Simulation summary

When an M-phase (P21/c) Hf0.5Zr0.5O2 (001) film with 6 layers of metal ions and vacuum on both sides (alternating Hf/Zr layers, coverage of 1 H2O per 27 Å² surface cell on each side) is calculated with one-shot HSE06 on r²SCAN+rVV10 orbitals and geometries (remark: the same calculation in r2SCAN+rVV10 missed its lab check), the surface energy (mean of both faces, relative to the crystal and free H2O at 0 K) is 0.4 J/m² and the energy change from the bare film (per H2O taken up, negative if favorable) is -1.847 eV. We ran one-shot HSE06 on r²SCAN+rVV10 orbitals and geometries on an M-phase (P21/c) HfO2 (010) film with 6 layers of metal ions and vacuum on both sides (ε∥ = -1.5% (biaxial), no surface passivation) (remark: not checked against measurements) and found that its surface energy (mean of both faces, relative to the equally strained crystal) is 1.4 J/m², its energy relative to the bulk monoclinic (P21/c) phase without strain is 391.2 meV per cation and its energy of the equally strained crystal that it was cut from relative to the bulk monoclinic (P21/c) phase without strain is 21.4 meV per cation.